DFT results

[binary-encounter-Bethe (BEB) theory on Hartree-Fock orbitals with an ωB97M-V threshold] gaseous SeH(SMe), name: hydrido(methanethiolato)selenium (remark: not checked against measurements): total cross section for ionization by electron impact at 70 eV = 11.2 Å², total cross section for ionization by electron impact at 100 eV = 10.5 Å², total cross section for ionization by electron impact at 200 eV = 7.85 Å², total cross section for ionization by electron impact at 500 eV = 4.40 Å², total cross section for ionization by electron impact at 1000 eV = 2.62 Å²
[r2SCAN+rVV10//rev-vdW-DF2] splitting of chemisorbed SiHCl₃ into adsorbed SiCl₃ and a hydrogen adatom on Si-terminated MoSi₂(112) with the tetragonal structure (remark: not checked against measurements): reaction energy for separately adsorbed reactants and products = -1.36 eV
[transition-state theory on rev-vdW-DF2//r2SCAN+rVV10] amorphous SiO₂ surface with an OH density of 4.1 nm⁻², reaction O-[C3H9Si]* + Ru(acac)2(CO)2 → O-Ru(acac)(CO)2* + [C3H9Si]acac (Ru(acac)2(CO)2 = bis(acetylacetonato)dicarbonylruthenium) at a full inhibitor layer of (dimethylamino)trimethylsilane (bound by SiMe3(NMe2) + H* → SiC3H9* + C2H7N; 2.8 per nm²), less one molecule per cell,, 1.45 nm² supercell, gas pressure 10 Pa (remark: not checked against measurements; a higher saddle may lie on the way; crowded by its periodic images; one patch of a glass that a learned potential made; the slab has a lower form; with estimated vibrations): log10 of the net rate per site in s⁻¹ at 150 °C, ignoring competing reactions = -34.7, log10 of the net rate per site in s⁻¹ at 250 °C, ignoring competing reactions = -28.8, log10 of the net rate per site in s⁻¹ at 350 °C, ignoring competing reactions = -24.8
[HSE06] beta-Si₃N₄, Y substitutional on Si (Y(Si)), charge +1, spin 1, about Cs symmetry, nucleus: Y with 7 N at 2.20 to 2.91 Å, part of the defect, 4.05 Å from the atom with the most spin: Voronoi atomic spin population ρ = 0.000 electrons
[r2SCAN+rVV10//rev-vdW-DF2] (CH₃)₃CNH₂ on Mo(321) (remark: the same calculation in rev-vdW-DF2 missed its lab check on binding energies): harmonic-oscillator adsorption free energy at 10 Pa, 200 °C = -0.43 eV, harmonic-oscillator adsorption free energy at 10 Pa, 300 °C = -0.17 eV, harmonic-oscillator adsorption free energy at 10 Pa, 400 °C = 0.10 eV
[ωB97M-V//ωB97X-D3(BJ)] the gas-phase ligand exchange GeCl4 + SiH2I2 → GeCl3I + SiH2ClI (remark: not checked against measurements): heat of reaction ΔH at 298 K = -21.9 kJ mol⁻¹, reaction Gibbs energy Δ_rG at 100 °C and 1 bar = -28.4 kJ mol⁻¹, reaction Gibbs energy Δ_rG at 200 °C and 1 bar = -30.0 kJ mol⁻¹, reaction Gibbs energy Δ_rG at 300 °C and 1 bar = -31.6 kJ mol⁻¹, reaction Gibbs energy Δ_rG at 400 °C and 1 bar = -33.2 kJ mol⁻¹
[LAK + Boltzmann transport with a constant relaxation time] tetragonal Ga₃Ta (space group #139), r2SCAN lattice parameters and atomic positions (remark: the same calculation in r2SCAN missed its lab check on Hall coefficients for a constant mean free path; the mean Hall coefficient's sign depends on the scattering that is assumed): initial slope dρ_H/dB of the ordinary Hall resistivity for B ∥ a at 295 K (negative if electron-like) = -21.1 ×10⁻¹⁰ m³/C, initial slope dρ_H/dB of the ordinary Hall resistivity at 295 K for B ∥ c (negative if electron-like) = 51.2 ×10⁻¹⁰ m³/C, direction-averaged ordinary low-field Hall coefficient R_H at 295 K (negative for electrons) = 2.98 ×10⁻¹⁰ m³/C
[DD-PBE0 on HSE06 geometries] MgO (space group Fm-3m), C on O's site, charge +3, spin 1/2, about Cs symmetry, nucleus: Mg with 5 O at 1.88 to 2.32 Å and 1 C at 1.97 Å, 1.97 Å from the atom with the most spin (remark: this charge is never the stable one; the isotropic part lacks core polarization): isotropic part of the ²⁵Mg hyperfine tensor = -28.4 MHz, magnesium-25 anisotropic HFCC b defined by A∥ = a_iso + 2b = -3.42 MHz
[r²SCAN] amorphous indium gallium zinc oxide with an atomic ratio of In:Ga:Zn = 1:2:1, O atom (bonded to 2 In and 1 Ga; 3.17 Å from the defect) at an O vacancy (charge 0; the missing O was bonded to 1 In, 2 Ga and 1 Zn; nearest metals Ga at 1.6 Å, In at 1.7 Å, Ga at 2.5 Å, Zn at 2.6 Å and In at 3.8 Å) (remark: such values missed their lab check; a learned potential made the glass): ¹⁷O quadrupolar coupling constant C_Q = 3.34 MHz, η (EFG) = 0.46
[r2SCAN+rVV10//rev-vdW-DF2] PF₂ on Pt(111) (remark: the same calculation in rev-vdW-DF2 missed its lab check): formation energy referenced to gas-phase HF, PH₃ and H₂ = -3.38 eV
[PBE0-D3(BJ)//ωB97X-D3(BJ)] the gas-phase dissociative electron attachment e⁻ + LaO(OH) → LaO⁻ + OH (remark: not checked against measurements): thermochemical threshold at 0 K = 3.71 eV
[DD-RSH-CAM + a hydrogenic model with r2SCAN's band mass] InP, Al interstitial defect (Alᵢ) (remark: a lower state may be missing; this method missed its lab check): charge-state transition level (0/+) referenced to the VBM = 1.45 eV, charge-state transition level (0/+) under the CBM = 0.00 eV